DFT results

We ran r²SCAN on B3-type AlN with cation-site occupancies of 25% Mg and 8.33% W (0 GPa, Al32Mg12W4N48 quasirandom supercell, single configuration) (remark: not checked against measurements) and found that its energy relative to the wurtzite phase is 2.0 meV per formula unit.
When an O atom (bonded to 3 In and 1 Zn; 3.04 Å from the defect) at an O vacancy with one H 2.8 Å away (charge -1; as H on metal; the missing O was bonded to 3 In; the metals nearest to the vacant site are In at 1.4 Å, Zn at 2.0 Å, Zn at 2.4 Å, In at 2.5 Å and Zn at 3.2 Å) in amorphous indium-zinc oxide (2:1 In:Zn) is calculated with LAK on r2SCAN geometries (remark: such values missed their lab check; a learned potential made the glass; the structure isn't a minimum in HSE06; it may ionize in a larger cell; metals trap two of the electrons, and in HSE06 such forms are almost never as stable as charge +1; the sign means little, as η is near 1), the C_Q (e²qQ/h) of ¹⁷O is -2.87 MHz.